compound  system  functional  remark  result
underdense amorphous InGaZnO4 of density 5.24 g/cm³  O atom (bonded to 3 In and 1 Ga at 1.92 to 2.47 Å), undefected host, quenched structure no. 6  r²SCAN with semicore states  such values missed their lab check; a learned potential made the glass  ¹⁷O quadrupolar coupling constant C_Q 3.76 MHz
OH-terminated α-cristobalite SiO2(101) bearing 4.9 single Si–OH groups per square nanometer  surface O atom (bonded to Si, and to Si of the adsorbate; 0.3 Å below the adsorbate-free surface's top heavy atom) beside the adsorbed product of the step O-SiMe3* + O3 → O-SiMe2(OOOMe)* (earlier: SiMe3(NMe2) binds at O-H and loses NMe2 as HNMe2), θ = 0.61 nm⁻²  r²SCAN ΔSCF on r²SCAN+rVV10 geometries  its lab check passed, but had no case like this; the product may have lower forms  O 1s core ionization energy (relative to the vacuum level of the surface with no adsorbate, calibrated using one experimental peak) 537.87 eV; O 1s binding energy shift relative to the substrate peak -0.10 eV; O 1s XPS shift due to initial-state effects, measured from the substrate's own peak 0.00 eV; final-state component of the O 1s CLS (referenced to the substrate line) -0.10 eV